Calculated properties

[r2SCAN meta-GGA] ordered Sn0.75Si0.25O2 in R-3, +3% [11-20] uniaxial strain, lateral dimensions fixed: electron effective mass = 0.19 mₑ
[AM05] fluorite CaF2, +1% equibiaxial strain in (111): electron effective mass = 0.55 mₑ
[DFT-LDA] InGa7S8 in P3m1: electron effective mass = 0.16 mₑ
[DFT (PBEsol)] LaBi3O8 in Cm, +4.5% biaxial strain in the (100) plane: electron effective mass = 1.62 mₑ
[rSCAN] CCdO3 in Pnma: electron effective mass = 0.61 mₑ
[DFT-LDA] anatase HfO2 in I41/amd, -0.5% biaxial strain in the (001) plane: electron effective mass = 0.59 mₑ
[DFT (PBE)] ordered Sn0.2Ge0.4Si0.4 in Cm (remark: doubtful: the gap is so narrow that the bands may be inverted): electron effective mass = 0.15 mₑ
[r2SCAN meta-GGA] zinc-blende InP in F-43m, +1.2% biaxial strain in the (001) plane: electron effective mass = 0.07 mₑ; vs experiment: unstrained InP (F-43m): electron mass 0.077 m_e (conductivity)